First-principles data

| Compound | Symmetry | Method | Transverse acoustic velocity vT in polycrystalline form [km/s] | Debye temperature from elastic constants [K] |
|---|---|---|---|---|
| HfGeSi₂N₄O₂ | #1 | MACE-MPA-0 (machine-learned potential) | 2.790 | 387.7 |